Computed values

LAK on r²SCAN geometries run on In-Ga-Zn oxide (amorphous, 1:3:6 metal atomic ratio), Zn atom (bonded to 4 O at 1.88 to 2.06 Å), pristine structure from quench run 8 (remark: such values missed their lab check; a learned potential made the glass; the sign means little, as η is near 1) finished: quadrupole coupling C_Q of ⁶⁷Zn = 24.5 MHz
LAK on r²SCAN geometries run on a-InZnO (In:Zn = 1:2), Zn atom (bonded to 4 O; 3.63 Å from the defect) at an O vacancy (charge +2; the missing O was bonded to 2 In and 2 Zn; nearest metals In at 2.2 Å, Zn at 2.2 Å, In at 2.3 Å, Zn at 2.8 Å and Zn at 3.4 Å) (remark: such values missed their lab check; a learned potential made the glass) finished: quadrupole coupling C_Q of ⁶⁷Zn = 15.6 MHz
LAK on r²SCAN geometries run on amorphous In-Ga-Zn oxide (In:Ga:Zn = 5:1:6), Zn atom (neighbours O at 1.86, 1.92, 1.98 and 2.29 Å; nearest metal Zn at 2.70 Å; 2.68 Å from the defect) at an O vacancy (charge +2; the missing O was bonded to 1 In and 2 Zn; nearest metals In at 2.2 Å, Zn at 2.7 Å, Zn at 2.8 Å, Zn at 2.8 Å and Zn at 3.0 Å) (remark: such values missed their lab check; a learned potential made the glass; includes a lasting rearrangement of the glass; the sign means little, as η is near 1) finished: quadrupole coupling C_Q of ⁶⁷Zn = 36.0 MHz, field-gradient asymmetry η = 0.84
r2SCAN meta-GGA run on In-Ga-Zn oxide (amorphous, 2:1:3 metal atomic ratio), Zn atom (bonded to 4 O; to 5 O without the defect; 2.42 Å from the defect) at interstitial H (charge -1; as H on metal; nearest metals Zn at 1.6 Å, In at 1.9 Å, Zn at 2.4 Å, Zn at 2.5 Å and Ga at 2.9 Å) (remark: such values missed their lab check; a learned potential made the glass; usually not the lowest form at this charge) finished: quadrupole coupling C_Q of ⁶⁷Zn = 20.7 MHz, field-gradient asymmetry η = 0.48